When Ca3Ag2Al (P4/mmm) is calculated with r²SCAN, the average net Bader charge per Ca atom is 1.32 e, the average net Bader charge per Ag atom is -1.30 e and the average net Bader charge per Al atom is -1.35 e.
When triclinic C₁₄H₁₁ClN₂OS (P1̄) is calculated with r2SCAN+rVV10, the elastic stiffness C24 is 0.3 GPa, the elastic stiffness C25 is 0.1 GPa, the elastic stiffness C26 is 2.5 GPa, the elastic stiffness C34 is -5.5 GPa, the elastic stiffness C35 is -9.0 GPa and the elastic stiffness C36 is 1.5 GPa.
We ran r²SCAN on V2Ru3Ir3 (Pm) and found that its average net Bader charge per V atom is 1.28 e, its average net Bader charge per Ru atom is -0.15 e and its average net Bader charge per Ir atom is -0.70 e.
When trigonal SrZnAsO (P3̄m1) is calculated with r²SCAN, the me* is 0.17 m_0.